First-principles data

| Crystal | Space group | Case | Theory | Result |
|---|---|---|---|---|
| tetragonal Li4Na2HgPb | #123 | (001) in-plane biaxial strain of +1.6% | PBE+D3(BJ)+SOC | density of electronic states g(E) within roughly 0.2 eV on either side of the Fermi level 0.405 states/eV per atom |
| tetragonal ordered Hf0.4Ti0.6N | #139 | - | GGA-PBEsol | density of electronic states g(E) within roughly 0.2 eV on either side of the Fermi level 0.400 states/eV per atom |
| tetragonal HfSiGe2 | #115 | - | rVV10 | density of electronic states g(E) within roughly 0.2 eV on either side of the Fermi level 0.449 states/eV per atom; ⟨v_F⟩ 3.072 10⁵ m/s |
| rock-salt BP | - | - | GFN1-xTB (tight binding) | density of electronic states g(E) within roughly 0.2 eV on either side of the Fermi level 0.384 states/eV per atom; ⟨v_F⟩ 11.07 10⁵ m/s; energy difference ΔE with respect to the zincblende phase 958.0 meV per atom |
| rhombohedral TaGe | #166 | - | rev-vdW-DF2 | density of electronic states g(E) within roughly 0.2 eV on either side of the Fermi level 0.737 states/eV per atom; ⟨v_F⟩ 4.916 10⁵ m/s |
| monoclinic V2O4Se | #12 | at 6 gigapascals | GGA-PBEsol | density of electronic states g(E) within roughly 0.2 eV on either side of the Fermi level 0.668 states/eV per atom |
| tetragonal Sr2RuNbO6 | #87 | (001) in-plane biaxial strain of -0.75% | GGA-PBE | density of electronic states g(E) within roughly 0.2 eV on either side of the Fermi level 0.347 states/eV per atom; spin polarization ratio near the Fermi energy -65.22 %; largest local spin magnetic moment μ_spin 0.637 μ_B |
| orthorhombic HfTaSi2 | #47 | - | GGA-PBEsol | density of electronic states g(E) within roughly 0.2 eV on either side of the Fermi level 0.512 states/eV per atom |
| orthorhombic HfVP2 | #44 | - | GGA-PBEsol | density of electronic states g(E) within roughly 0.2 eV on either side of the Fermi level 0.881 states/eV per atom; ⟨v_F⟩ 2.059 10⁵ m/s; largest local spin magnetic moment μ_spin 0.000 μ_B |
| FeB-type TiSi | Pnma | -1% uniaxial strain along [001] | GGA-PBEsol | density of electronic states g(E) within roughly 0.2 eV on either side of the Fermi level 0.291 states/eV per atom; E(ε) − E(0) 1.387 meV per atom; uniaxial stress (tension positive) -2.982 GPa |
| orthorhombic CuAgAl | #47 | - | LDA | density of electronic states g(E) within roughly 0.2 eV on either side of the Fermi level 0.352 states/eV per atom; ⟨v_F⟩ 9.136 10⁵ m/s |
| rhombohedral HfNb4C2N3 | #160 | at 8 gigapascals | GGA-PBEsol | density of electronic states g(E) within roughly 0.2 eV on either side of the Fermi level 0.317 states/eV per atom |